DFT results

| compound | space group | system | theory | remark | ΔE_f [eV atom⁻¹] | observed |
|---|---|---|---|---|---|---|
| cubic barium fluoride | - | relaxed from the fluorite structure | DFT-LDA | - | -4.14 | formation enthalpy = -1207.1 kJ/mol (298 K) |
| Mo2NiRh | Pmmm, No. 47 | - | GGA-PBEsol | - | -0.10 | - |
| K3NaN4Br2 | Cm | - | r²SCAN | - | -0.86 | - |
| Al4Ru2Sc3Ti3 | I4/mmm, No. 139 | - | optB86b-vdW | doubtful: it includes the strain energy of another functional's geometry | -0.48 | - |
| AlAs3Ga3N | Amm2, No. 38 | - | PET-MAD-S 1.6 (machine-learned potential) | - | -0.29 | - |
| NbNi3Al4 | Pm | - | r2SCAN+rVV10 | - | -0.42 | - |
| AuLaS2 | Pmma, No. 51 | - | r2SCAN+SOC | - | -1.53 | - |
| Ga5NAs4 | Imm2 | - | GGA-PBEsol | - | -0.24 | - |
| As2BaSb2Sr3Zn2 | Pm, No. 6 | - | HSE | - | -1.00 | - |
| CaIrPtSi2 | I-4m2, No. 119 | - | GGA-PBEsol | - | -0.94 | - |
| Nb2MoAlC2 | P63mc | - | r²SCAN | - | -0.52 | - |
| Co2LaSiSn | I4mm, No. 107 | - | HSE | - | -0.36 | - |
| Y4Pb7Ge | Cm | - | MACE-MPA-0 (machine-learned potential) | - | -0.38 | - |
| As3In6P2Sb | Pmm2, No. 25 | - | DFT-LDA | doubtful: it includes the strain energy of another functional's geometry | -0.18 | - |
| Ga3Al3P2Sb4 | P3m1 | - | r²SCAN | - | -0.26 | - |
| C2GeSi8Sn | Cm, No. 8 | - | HSE | - | 0.43 | - |